DFT results

## gray As (R-3m)
LDA results
crystallographic density D<sub>x</sub>: 6.09 g/cm3
formation energy ΔE<sub>cp</sub> relative to the most competing phases: 0 meV per atom
density of states at the Fermi level: 0.08 per eV per atom
experiment: density 5.73 g/cm³ (gray arsenic (α))

## Hf2Bi (I4/mmm)
r2SCAN+rVV10 results
crystallographic density D<sub>x</sub>: 13.66 g/cm3
formation energy ΔE<sub>cp</sub> relative to the most competing phases: 77 meV per atom
atomization energy per atom: 5.47 eV atom⁻¹
density of states at the Fermi level: 0.74 per eV per atom

## ErCoC (P4<sub>2</sub>/mmc)
PBEsol results
crystallographic density D<sub>x</sub>: 9.30 g/cm3
formation energy ΔE<sub>cp</sub> relative to the most competing phases: -7 meV per atom
density of states at the Fermi level: 0.70 per eV per atom

## delta-Y<sub>2</sub>S<sub>3</sub>
r²SCAN results
crystallographic density D<sub>x</sub>: 3.80 g/cm3
formation energy ΔE<sub>cp</sub> relative to the most competing phases: 9 meV per atom
atomization energy per atom: 5.82 eV atom⁻¹
experiment: density 3.87 g/cm³ (δ), cohesive energy 5.91 eV per atom (heats of formation)

## BaPd5 (P6/mmm)
r²SCAN results
crystallographic density D<sub>x</sub>: 9.58 g/cm3
formation energy ΔE<sub>cp</sub> relative to the most competing phases: -15 meV per atom
atomization energy per atom: 4.12 eV atom⁻¹
density of states at the Fermi level: 0.91 per eV per atom
experiment: density 9.66 g/cm³ (CaCu5 type, X-ray density, X-ray powder diffraction)

## InGeO<sub>3</sub> (C2/m)
r²SCAN results
crystallographic density D<sub>x</sub>: 5.86 g/cm3
formation energy ΔE<sub>cp</sub> relative to the most competing phases: 5 meV per atom
atomization energy per atom: 4.68 eV atom⁻¹

## ScNbP (Pnma)
r²SCAN results
crystallographic density D<sub>x</sub>: 5.47 g/cm3
formation energy ΔE<sub>cp</sub> relative to the most competing phases: -33 meV per atom
atomization energy per atom: 5.78 eV atom⁻¹
density of states at the Fermi level: 0.42 per eV per atom

## Ti<sub>3</sub>TaC (C2/m)
r²SCAN results
crystallographic density D<sub>x</sub>: 7.39 g/cm3
formation energy ΔE<sub>cp</sub> relative to the most competing phases: 100 meV per atom
atomization energy per atom: 6.28 eV atom⁻¹
density of states at the Fermi level: 1.02 per eV per atom

## Sc<sub>2</sub>IrO<sub>6</sub> (P4<sub>2</sub>/mnm)
r²SCAN results
crystallographic density D<sub>x</sub>: 5.98 g/cm3
formation energy ΔE<sub>cp</sub> relative to the most competing phases: 47 meV per atom
atomization energy per atom: 6.00 eV atom⁻¹

## In2TeO6 (P42/mnm)
r²SCAN results
crystallographic density D<sub>x</sub>: 6.77 g/cm3
formation energy ΔE<sub>cp</sub> relative to the most competing phases: 24 meV per atom
atomization energy per atom: 4.24 eV atom⁻¹

## IrCuAl<sub>2</sub> (Cmme)
r²SCAN results
crystallographic density D<sub>x</sub>: 9.68 g/cm3
formation energy ΔE<sub>cp</sub> relative to the most competing phases: -39 meV per atom
atomization energy per atom: 5.27 eV atom⁻¹
density of states at the Fermi level: 0.08 per eV per atom

## CaNb4VO12 (P1)
r2SCAN+U results
crystallographic density D<sub>x</sub>: 4.72 g/cm3
formation energy ΔE<sub>cp</sub> relative to the most competing phases: 74 meV per atom

## Cs2TeO3 (P321)
r²SCAN results
crystallographic density D<sub>x</sub>: 4.59 g/cm3
formation energy ΔE<sub>cp</sub> relative to the most competing phases: -121 meV per atom
atomization energy per atom: 3.64 eV atom⁻¹

## TlSbO4 (P21/c)
r²SCAN results
crystallographic density D<sub>x</sub>: 8.34 g/cm3
formation energy ΔE<sub>cp</sub> relative to the most competing phases: 6 meV per atom
atomization energy per atom: 3.91 eV atom⁻¹

## Sc7Au2Te2 (Imm2)
HSE06 results
crystallographic density D<sub>x</sub>: 6.31 g/cm3
formation energy ΔE<sub>cp</sub> relative to the most competing phases: 33 meV per atom

## La<sub>4</sub>AgTe<sub>3</sub> (Pm-3m)
r²SCAN results
crystallographic density D<sub>x</sub>: 6.43 g/cm3
formation energy ΔE<sub>cp</sub> relative to the most competing phases: 53 meV per atom
atomization energy per atom: 4.57 eV atom⁻¹
density of states at the Fermi level: 0.77 per eV per atom

## ordered Mg<sub>0.75</sub>Zn<sub>0.25</sub>S (P-43m)
r2SCAN+rVV10 results
crystallographic density D<sub>x</sub>: 2.55 g/cm3
formation energy ΔE<sub>cp</sub> relative to the most competing phases: 56 meV per atom
atomization energy per atom: 3.89 eV atom⁻¹

## LiCrTiO<sub>4</sub> (P4<sub>3</sub>22)
r2SCAN+U results
crystallographic density D<sub>x</sub>: 3.94 g/cm3
formation energy ΔE<sub>cp</sub> relative to the most competing phases: -10 meV per atom

## TlSnP (P6<sub>3</sub>mc)
r2SCAN+rVV10 results
crystallographic density D<sub>x</sub>: 7.28 g/cm3
atomization energy per atom: 3.14 eV atom⁻¹
density of states at the Fermi level: 0.31 per eV per atom

## CuZn2V2O8 (P-1)
r2SCAN+U results
crystallographic density D<sub>x</sub>: 4.46 g/cm3
formation energy ΔE<sub>cp</sub> relative to the most competing phases: 0 meV per atom

## GeSb<sub>4</sub>S<sub>4</sub> (P-3m1)
optB86b-vdW results
crystallographic density D<sub>x</sub>: 5.11 g/cm3
formation energy ΔE<sub>cp</sub> relative to the most competing phases: 57 meV per atom
density of states at the Fermi level: 0.05 per eV per atom

## YZrN (P-6m2)
r²SCAN results
crystallographic density D<sub>x</sub>: 5.94 g/cm3
formation energy ΔE<sub>cp</sub> relative to the most competing phases: 156 meV per atom
atomization energy per atom: 6.06 eV atom⁻¹
density of states at the Fermi level: 0.31 per eV per atom

## Mg5VN5 (Pbcm)
r²SCAN results
crystallographic density D<sub>x</sub>: 3.21 g/cm3
formation energy ΔE<sub>cp</sub> relative to the most competing phases: 23 meV per atom
atomization energy per atom: 4.41 eV atom⁻¹

## Y6CN2 (C2/m)
r²SCAN results
crystallographic density D<sub>x</sub>: 4.84 g/cm3
formation energy ΔE<sub>cp</sub> relative to the most competing phases: 38 meV per atom
atomization energy per atom: 5.63 eV atom⁻¹
density of states at the Fermi level: 0.48 per eV per atom